When W9Tc11Zn3Si37 [P4mm] is calculated with r2SCAN meta-GGA, the net moment is 0.00 μB per atom.

We ran r2SCAN+rVV10 on intermetallic Ba$_9$Ir$_2$ [#204] (remark: the magnetic order is undecided) and found that its net moment is 0.08 μB per atom.

We ran r2SCAN+rVV10 on PbSn$_7$Te$_8$ (lead tin telluride) [#47] and found that its net moment is 0.00 μB per atom.

When Pd5AuSn2 [P4/mmm] is calculated with r2SCAN meta-GGA, the net moment is 0.00 μB per atom.

We ran r2SCAN meta-GGA on Ba3PtZrSe3S3 [Cc] and found that its net moment is 0.00 μB per atom.

We ran r2SCAN+rVV10 on Re$_2$PdZn$_2$TeO$_{14}$ [#163] and found that its net moment is 0.00 μB per atom.

We ran r2SCAN meta-GGA on LiY$_2$CuSe$_4$ (lithium yttrium copper selenide) [#160] and found that its net moment is 0.00 μB per atom.

We ran DFT (PBEsol) on ScZr$_2$C$_3$ (scandium zirconium carbide) [#12] and found that its net moment is 0.00 μB per atom.

We ran r2SCAN meta-GGA on CeNiCu [Pnma] and found that its net moment is 0.19 μB per atom.

We ran r2SCAN meta-GGA on Nb$_2$SnB$_2$ (niobium tin boride) [#59] and found that its net moment is 0.00 μB per atom.

When SnNi$_2$Co$_2$Mn$_2$ScSb$_2$ [#119] is calculated with r2SCAN meta-GGA (remark: the magnetic order is undecided), the net moment is 0.00 μB per atom.

We ran r2SCAN meta-GGA on Ta4C3N [P63/mmc] and found that its net moment is 0.00 μB per atom.

When intermetallic RaRhAl$_4$ [#51] is calculated with DFT (PBEsol), the net moment is 0.00 μB per atom.

When Sc$_2$SeSCl$_2$ [#13] is calculated with r2SCAN+D4, the net moment is 0.00 μB per atom.

We ran r2SCAN meta-GGA on MgNi5Ge3 [P63/mcm] and found that its net moment is 0.00 μB per atom.

When Sr4AsTe2Br [I4/mmm] is calculated with r2SCAN+rVV10, the net moment is 0.00 μB per atom.

When BaPt$_8$HgSi$_8$ (barium platinum mercury silicide) [#1] is calculated with r2SCAN meta-GGA, the net moment is 0.00 μB per atom.

When Mn3SbON3 [R3m] is calculated with SCAN, the net moment is 0.00 μB per atom.

When V$_3$Cr$_2$Sc$_3$Co$_4$O$_{16}$ [#1] is calculated with r2SCAN meta-GGA, the net moment is 0.00 μB per atom.

We ran r2SCAN meta-GGA on 9R perovskite barium metasilicate and found that its net moment is 0.00 μB per atom.

We ran HSE06+D3 on LaCu3S3 [R-3c] and found that its net moment is 0.00 μB per atom.

We ran r2SCAN meta-GGA on BeGeN$_2$ [#115] and found that its net moment is 0.00 μB per atom.

When AgTaO3 [R-3c] is calculated with r2SCAN+rVV10, the net moment is 0.00 μB per atom.

We ran r2SCAN+rVV10 on VInHg$_4$Rb$_8$Si$_2$Te$_{16}$ [#111] and found that its net moment is 0.00 μB per atom.